Calculated properties

trigonal Pt2CuB (P-3m1) by r2SCAN => Debye characteristic temperature from elastic data 237.5 K
triclinic BaBO3 (P1) by r2SCAN => cell volume per atom 16 Å3/atom
hexagonal Cr2AlB (P63/mmc), +1.6% uniaxial strain along [11-20] by r2SCAN (remark: without LO-TO splitting) => highest Γ-point phonon frequency 721 cm^-1
Y3AgZn2 (P4/mmm) by PBEsol => ρ0λ within the basal plane 16.07 10⁻¹⁶ Ω m², ρ0 × λ (∥ c) 20.20 10⁻¹⁶ Ω m², VRH Poisson's ratio 0.291, longitudinal sound velocity vl (polycrystalline) 4.248 km s⁻¹, polycrystalline transverse sound velocity 2.305 km s⁻¹, Debye characteristic temperature from elastic data 272.7 K